With r²SCAN, we obtain for K2PdS8O26 (P-1) a modulus of rigidity of 6.5 GPa, a tensile modulus of 16.9 GPa, a Poisson's ratio σ of 0.31, a calculated density of 2.62 g/cc, a K of 13.4 GPa and an A_U of 2.9.
With r²SCAN, we obtain for HfNb5C4 (C2/m) a modulus of rigidity of 116 GPa, a tensile modulus of 299 GPa, a Poisson's ratio σ of 0.29, a calculated density of 8.59 g/cc, a K of 234 GPa and an A_U of 0.42.
With r²SCAN, we obtain for ZnMnS2 (P3m1) a modulus of rigidity of 25.0 GPa, a tensile modulus of 66.9 GPa, a Poisson's ratio σ of 0.34, a calculated density of 3.73 g/cc, a K of 68.0 GPa and an A_U of 0.22.
With r2SCAN+U, we obtain for Na2NiSi4O10 (P-1) a modulus of rigidity of 39.4 GPa, a tensile modulus of 96.7 GPa, a Poisson's ratio σ of 0.23, a calculated density of 2.92 g/cc, a K of 49.3 GPa and an A_U of 1.5.